First-principles data

Crystal	Space group	Theory	Energy of formation [eV per atom]
Cu2AgAu8	Cmmm	DFT (r2SCAN)	0.0